HfTiAs2 (space group P63mc) / r²SCAN / heat of formation -1.11 eV/atom
Li5NpN4 (space group Immm, No. 71) / r²SCAN / heat of formation -0.83 eV/atom
Ba2Zn3In4Sn (space group P-4m2, No. 115) / r²SCAN / heat of formation -0.42 eV/atom
Tl6SeSF2 (space group P1, No. 1) / r2SCAN+rVV10 / heat of formation -0.96 eV/atom
Zr3Rh2PdIn2Al (space group Amm2) / r²SCAN / heat of formation -0.80 eV/atom
Cs3Pb2Br9 (space group P-3m1, No. 164) / r2SCAN+rVV10 / heat of formation -1.35 eV/atom
C18H13F3INO2 (space group P-1) / r2SCAN+rVV10 / heat of formation -0.25 eV/atom
Ra2ZnReO6 (space group Fm-3m, No. 225) / r²SCAN / heat of formation -2.30 eV/atom
Y3BC3 (space group P4/mmm, No. 123) / r²SCAN / heat of formation -0.57 eV/atom
TiNiPd2 (space group P4/mmm) / r²SCAN / heat of formation -0.54 eV/atom
Ti5NbMn4 (space group P4/mmm, No. 123) / r²SCAN / heat of formation -0.08 eV/atom
LaAgAuSn (space group F-43m, No. 216) / r²SCAN / heat of formation -0.58 eV/atom
Nb6CS2 (space group P21/c, No. 14) / r²SCAN / heat of formation -0.62 eV/atom
Rb2NaNbSe4 (space group Fddd) / r2SCAN+rVV10 / heat of formation -1.24 eV/atom
Ba4Sn3O10 (space group Cmce) / r²SCAN / heat of formation -2.45 eV/atom
RaSb2Cl12 (space group P1, No. 1) / r2SCAN+rVV10 / heat of formation -1.34 eV/atom
BaMgCdBr6 (space group P-31c) / r2SCAN+rVV10 / heat of formation -1.71 eV/atom
Fe2TiGa (space group Fm-3m) / r²SCAN / heat of formation -0.19 eV/atom
La2Ni4PdSb3 (space group P-4m2, No. 115) / r²SCAN / heat of formation -0.71 eV/atom
Hf3NiPd2GaAl2 (space group Amm2) / r²SCAN / heat of formation -0.73 eV/atom
Y6PdAl (space group I4/mmm, No. 139) / r²SCAN / heat of formation -0.27 eV/atom
NaPbCuS2 (space group P2/c, No. 13) / r²SCAN / heat of formation -0.69 eV/atom
full-Heusler Fe2TiGe (space group Fm-3m) / r²SCAN / heat of formation -0.29 eV/atom
Au4ZnIn (space group Imma, No. 74) / r²SCAN / heat of formation -0.15 eV/atom
SrPd3As2 (space group C2/m) / r²SCAN / heat of formation -0.74 eV/atom
TaV2Sn (space group P4/mmm) / r²SCAN / heat of formation -0.10 eV/atom
Ca2CoPt3Si4 (space group P-4m2, No. 115) / r²SCAN / heat of formation -0.90 eV/atom
ordered Ge0.3125Si0.6875 (space group Cm, No. 8) / r²SCAN / heat of formation 0.01 eV/atom
K17Fe5O16 (space group Cm) / r2SCAN+U / heat of formation -1.63 eV/atom
Gd2Co7B3 (space group P6/mmm, No. 191) / r²SCAN / heat of formation -0.29 eV/atom
BaSrPb (space group Pnma, No. 62) / r²SCAN / heat of formation -0.76 eV/atom
NaCuCdS2 (space group P3m1, No. 156) / r²SCAN / heat of formation -0.81 eV/atom